* C2H5 adsorbed on Mo(110): r2SCAN+rVV10//rev-vdW-DF2 (remark: the same calculation in rev-vdW-DF2 missed its lab check) E_f (vs. CH4(g), H2(g)) 0.38 eV
* gas-phase dissociation InMe(OH2) → In(OH2) + CH3: PBE0-D3(BJ)//ωB97X-D3(BJ) (remark: not checked against measurements) BDE(0 K) 2.23 eV
* gaseous Ni(C2H4)(CO)2⁺, doublet, cation of: dicarbonyl(ethylene)nickel: ωB97X-D3(BJ) zero-point vibrational energy 1.862 eV
* I_Si in CoSi2(111) (Si termination, depth 4.5 Å): rev-vdW-DF2 (remark: this method missed its lab check on pure metals; the thin clean slab is slightly more stable with its upper planes slid) reaction energy for substituting I for Si, consuming HI(g) and yielding ½ H2(g) and Si(s) 3.29 eV, energy of segregation from the corresponding site 6.1 Å deep to this site (negative if favorable) -0.01 eV
* Rh7Mg4P6 (space group Im-3m), r2SCAN structure: r2SCAN + spin-orbit coupling average Fermi velocity 3.48 ×10⁵ m/s
* *Al(CH3)2Cl2 + *ScCl2 → *Al(CH3)Cl2 + *Sc(CH3)Cl2 on the mixed Al/Sc-terminated Al3Sc(111) surface: harmonic transition-state theory on optB88-vdW//rev-vdW-DF2 (remark: the same calculation in rev-vdW-DF2 missed its lab check on barriers; the saddle is only one stage's, and another may be higher; DFT didn't follow the whole path) log10 of the forward reaction rate per site in s⁻¹ at unit coverages and 200 °C 3.6, log10 of the forward reaction rate per site in s⁻¹ at unit coverages and 300 °C 5.2, log10 of the forward reaction rate per site in s⁻¹ at unit coverages and 400 °C 6.4, 300 °C reverse rate constant per site at unit coverages, log10(k/s⁻¹) 2.7
* MoO2FCl → MoO2Cl + F (gas phase): B2GP-PLYP-D3(BJ)//ωB97X-D3(BJ) (remark: not checked against measurements) BDE(0 K) 5.64 eV
* wurtzite gallium(III) nitride, V_Ga-mediated Mg_Ga diffusion, path: the lowest for long-range travel within one plane, charge -4: HSE06 hybrid DFT (remark: the pair may not be bound; a rival form or path lies close; not checked against measurements) volume of migration, defined as +∂Em/∂p -2.6 Å^3, strain derivative of the migration barrier for biaxial strain in the (001) plane (tensile positive) 61 meV/%, minimum strain derivative of the migration barrier over orientations, uniaxial stress along [100] (tensile strain positive) -52 meV/%, largest (most positive) strain coefficient of the migration energy among orientations, under uniaxial tension along [100] 126 meV/%
* gas-phase dissociative ionization e⁻ + Ge(tBu)Cl3 → GeCl3 + tBu⁺ + 2 e⁻: ωB97M-V//ωB97X-D3(BJ) (remark: not checked against measurements) thermochemical threshold Eth(0 K) 9.73 eV
* gas-phase reaction SeMe(OtBu) → SeMe + OtBu: r2SCAN-D4//PBE0-D3(BJ) (remark: not checked against measurements) bond dissociation enthalpy, ΔH_298 209.5 kJ/mol
* atomic Cl adsorbate on Si(111) capped with one H per top Si atom, coverage 0.87 per nm²: r2SCAN+rVV10 (remark: a bond of the surface opens) shift in the local vacuum level above the surface upon adsorption 0.27 eV, size of the Hirshfeld-partitioned spin moment on the adsorbed species 0.05 Bohr magnetons
* the gas-phase dissociation ZnEt2(thf)⁺ → ZnEt2 + THF⁺, thf: tetrahydrofuran: ωB97M-V//ωB97X-D3(BJ) (remark: not checked against measurements) dissociation energy at 0 K 2.39 eV